Simulation summary

According to PBEsol on r2SCAN geometries, an extra Na atom in hydrogenated amorphous silicon carbonitride (SiCN:H) with 39% H (charge 0, mean over cells' lowest sites) (remark: not checked against measurements; the glass is a bond-switching model; charge or spin leaves the guest in some cells; the glass settled further in some cells) has a solution energy (against bulk Na) of 0.62 eV and a solution energy (against a free Na atom) of -0.53 eV.

At the PBEsol ΔSCF on r2SCAN+rVV10 geometries level, a surface O atom (bonded to Ga, and to W of the adsorbate; 0.2 Å below the adsorbate-free surface's top heavy atom) beside intact adsorbed WF6 on InGaZnO4 (amorphous, bare surface) (θ = 0.86 nm⁻²) (remark: its lab check passed, but had no case like this; one small patch, and a learned potential made the glass; partly dissociated, with a bond stretched by over 18%; a bond of the surface opens) shows a core-level O 1s binding energy (from the vacuum level of the adsorbate-free surface, calibrated to one measured line) of 537.87 eV and a core-level O 1s binding-energy shift (relative to the substrate's own line) of 1.79 eV.

According to CCSD(T)//PBE0-D3(BJ), the gas-phase reaction In(NH2)(NMe2)2 → In(NMe2)2 + NH2 (remark: not checked against measurements; the program warned about an electronic state) has a bond dissociation enthalpy at 298 K of 291.4 kJ/mol.

At the harmonic transition-state theory on rev-vdW-DF2 level, Al(CH3O)Cl(a) → Al(CH3O)(a) + Cl(a) on the Al-terminated (110) face of Al3Ta (remark: this method missed its lab check on barriers) shows a log10 of the forward rate constant in s⁻¹ (200 °C) of 4.7, a log10 of the forward rate constant in s⁻¹ (300 °C) of 6.2, a log10 of the forward rate constant in s⁻¹ (400 °C) of 7.1 and a log10 of the backward rate constant in s⁻¹ (300 °C, per site at unit coverages) of 13.1.

At the PW6B95-D3(BJ)//ωB97X-D3(BJ) level, the pre-addition complex of MoO2I2 with HCHO en route to Mo(HCOO)(OH)I2 in the gas phase (spin multiplicity 1) (remark: not checked against measurements) shows an enthalpy at 298 K relative to the separated reactants of -26.0 kJ/mol.

At the r2SCAN+rVV10 level, a 5-layer stack of BN in Ab Bc Cb Bc Ab stacking (sites lettered from the bottom, anions in capitals) (remark: not checked against measurements) shows a mean electrostatic potential at layer 5's atoms minus layer 4's (from the bottom) of -142.5 mV and an electron transfer upward from layer 4 to layer 5 of 3.29 ×10¹² cm⁻².

At the ωB97X-D3(BJ) level, gaseous Si(OMe)3(OAc)⁺ (doublet, cation of: (acetato)trimethoxysilane) shows a zero-point energy of 4.953 eV.

At the ωB97M-V//ωB97X-D3(BJ) level, anion dissociation (IF5⁻ → IF4⁻ + F, gas phase) (remark: not checked against measurements; unsure, as CCSD(T) disagrees) shows a dissociation energy at 0 K of 1.51 eV.

According to HSE06 + Boltzmann transport with a constant mean free path, tetragonal Bi2Pd2Sr (P4/nmm, no. 129) (r²SCAN geometry) (remark: not checked against measurements; without dispersion, so weakly bound layers or chains may lie too far apart) has a transverse orbital magnetoresistance Δρ/ρ (averaged over three axes, with field times mean free path at 100 T nm) of 3.4 %, a transverse orbital magnetoresistance Δρ/ρ (averaged over three axes, with field times mean free path at 1000 T nm) of 79 %, a longitudinal orbital magnetoresistance Δρ/ρ (averaged over three axes, with field times mean free path at 100 T nm) of 1.3 % and a longitudinal orbital magnetoresistance Δρ/ρ (averaged over three axes, with field times mean free path at 1000 T nm) of 17 %.

At the r2SCAN+rVV10 on rescaled r2SCAN geometries level, interstitial fluorine in trigonal Ta2N (P-31m, no. 162) (HF and H2 partial pressures of 1 bar each, compound formation neglected) (remark: not checked against measurements) shows a log10 of the solubility in F atoms per host atom (100 °C) of -35.7, a log10 of the solubility in F atoms per host atom (400 °C) of -22.1 and a log10 of the solubility in F atoms per host atom (800 °C) of -15.8.

At the r2SCAN meta-GGA level, Bi-doped Si3Ge (P-4m2, 1.5×10²¹ cm⁻³, 4.17% of Si sites substituted) (ordered alloy, periodic array of neutral dopants, site beside 2 Si and 2 Ge, at the undoped r2SCAN lattice, site symmetry mm2) (remark: the same calculation in HSE06 missed its lab check; another form is close in energy, and other methods may prefer it) shows a change from spin-orbit coupling in the optical effective mass (undoped host with as many electrons in rigid bands) of 0.0 %.

At the RPBE level, O migration by the vacancy mechanism in rock-salt TiN (Fm-3m) (path: the lowest for long-range travel, on N's site, paired with a vacancy of N) (remark: not checked against measurements) shows a migration barrier of 2.91 eV.

At the r2SCAN+rVV10 level, NH3 adsorbed on amorphous SiO2 with 4.1 OH per nm² (coverage 0.69 per nm², intact) (remark: one small patch, and a learned potential made the glass; the surface is metastable, as it has a lower form) shows a shortest hydrogen bond (O-H···N, from the surface's H to the acceptor) of 1.58 Å and a largest change in N-H bond length on adsorption of 0.005 Å.

According to r2SCAN meta-GGA, an O atom (neighbours In at 2.08 Å (which has 5 O), Zn at 2.12 Å (5 O), Zn at 2.15 Å (4 O), In at 2.21 Å (5 O); 2.87 Å from the defect) at an O vacancy (charge +2; the missing O was bonded to 2 In and 2 Zn; nearest metals In at 1.6 Å, Zn at 2.8 Å, In at 2.8 Å, Zn at 3.2 Å and Zn at 3.2 Å) in amorphous In-Zn mixed oxide with a molar In-to-Zn ratio of 1:3 (remark: such values missed their lab check; a learned potential made the glass; includes a lasting rearrangement of the glass) has a quadrupole coupling C_Q of ¹⁷O of -3.24 MHz and a field-gradient asymmetry η of 0.84.

At the CCSD(T)//ωB97X-D3(BJ) level, the gas-phase dissociative ionization e⁻ + O2CH → HCO⁺ + O + 2 e⁻ (parent molecule: the neutral radical of the formato ligand) (remark: not checked against measurements) shows a thermochemical threshold energy at 0 K of 12.25 eV.

According to DD-r2SCAN, a defect pair of a substitutional boron impurity and a substitutional magnesium impurity in cubic diamond (C) (most stable geometry for each charge state) has a lowest principal value of the elastic dipole (positive if it expands the crystal) (charge +1, Fermi level at the valence band top) of 31.1 eV, a middle principal value of the elastic dipole (positive if it expands the crystal) (charge +1, Fermi level at the valence band top) of 31.1 eV and a highest principal value of the elastic dipole (positive if it expands the crystal) (charge +1, Fermi level at the valence band top) of 31.7 eV.